Calculated properties

SevenNet-0 (machine-learned potential) predicts that ordered Zr0.5Ti0.5N [Cm, monoclinic] has a ΔE relative to the C2 configuration of -3.577 meV/atom. r2SCAN meta-GGA gives In2TeS [Ima2] (+2.4% biaxial strain in the (001) plane) a theoretical E_gap of 0.37 eV. r2SCAN-L predicts that LuCu3P2 [P-3m1, trigonal] has a V/N of 14.7 Å3/atom. optPBE-vdW predicts that Ba2MgCd4Al3 [P-4m2, tetragonal] has a V/N of 27.3 Å3/atom. DFT (PBEsol) predicts that Fe5Sn [P-3m1, trigonal] (biaxially strained by -4.5% in the (0001) plane) has a magnetization M of 1.78 μB per atom. WC predicts that Co2AlGe [Fm-3m] has a V/N of 11.5 Å3/atom. PET-MAD-S 1.6 (machine-learned potential) predicts that PbGe10C3 [Imm2, orthorhombic] has an E_form of 0.70 eV/atom. MACE-MPA-0 (machine-learned potential) predicts that Ti3Co2Au3 [P-62m, hexagonal] has an E_form of -0.42 eV/atom. vdW-DF2 gives HfFe4Zn2Ge [P4/mmm, tetragonal] (remark: doubtful: it relaxed to a cell whose proportions differ from the given one's by over 8%) a V/N of 13.9 Å3/atom. PET-OMat-S (machine-learned potential) predicts that LaCo12 [I4/mmm, tetragonal] has an elastic modulus C44 of 56.05 GPa, a polycrystalline Poisson's ratio ν (Hill average) of 0.307, a vL (polycrystal) of 5.111 km s⁻¹, a vt (polycrystal) of 2.697 km s⁻¹ and a θD^el of 385.9 K. HSE06+D3 predicts that Hf2SnS5Se [P3m1, trigonal] (biaxially strained by +1.5% in the (0001) plane) has a theoretical direct band gap of 2.298 eV, a hole effective mass (harmonic mean over directions) of 0.335 m_e, an E_strain of 4.993 meV/atom and an average in-plane stress (tensile positive) of 2.313 GPa. DFT (PBEsol) gives SrCaB4C4 [I422, tetragonal] a theoretical E_gap of 0.36 eV. HSE06 hybrid DFT gives CoNiAg14 [Cmmm, orthorhombic] (remark: doubtful: it includes the strain energy of another functional's geometry) an E_form of 0.10 eV/atom. DFT-LDA gives InGaMgO4 [R3m, rhombohedral] (biaxially strained by +1.6% in the (0001) plane) a V/N of 11.5 Å3/atom. TPSSh predicts that CO2 [Pnma, orthorhombic] (at 3 GPa) has a theoretical direct band gap of 8.258 eV. DFT (PBEsol) gives NbNiSi [Pnma, orthorhombic] an E_form of -0.80 eV/atom. mBEEF predicts that LaYCu4Si4 [Cmmm, orthorhombic] has a N(E) within ~0.2 eV of EF of 0.239 states/eV per atom. SevenNet-l3i5+D3(BJ) (machine-learned potential) gives La2CI2 [P-3m1] a V/N of 30.5 Å3/atom. vdW-DF2 gives Cr2ZrS4 [C2/m, monoclinic] (alternating spin-up and spin-down (100) planes) a magnetization M of 0.00 μB per atom. r2SCAN meta-GGA gives SrMnIn3 [Pm-3m, cubic] a V/N of 27.3 Å3/atom. PBEsol+U+SOC gives Gd2Cu2S5 [P4_2/m, tetragonal] a N(E) within ~0.4 eV of EF of 0.305 states/eV per atom, a largest atomic spin magnetic moment of 6.823 μ_B and a largest magnitude of the atomic orbital moment μL of 0.008 μ_B. RPA@r2SCAN predicts that BiP [R-3m, rhombohedral] (at 0.5 GPa) (remark: doubtful: it includes the strain energy of another functional's geometry) has an enthalpy difference with respect to the C2/m structure of 93.07 meV/atom. PBEsol+DMFT predicts that NbMo3Se7Te [P3m1, trigonal] (biaxially strained by -2% in the (0001) plane) has a highest long-lived on-site d-electron moment in the paramagnetic (PM) phase of 0.213 μ_B, a largest instantaneous d-electron local moment of 1.760 μ_B and a quasiparticle mass enhancement of 1.120. DFT (PBEsol) gives KBaHgSb [P-43m] an E_form of -0.66 eV/atom.